{"compound": "F at the [1-10]-tilt Σ3 (112) coherent twin boundary in body-centered cubic Mo", "system": "1.37 solutes per nm² of boundary", "method": "RPBE", "remark": "the same calculation in r2SCAN missed its lab check", "most negative segregation energy among the sites, from the most stable site in bulk Mo (negative = attractive) [eV]": -0.67}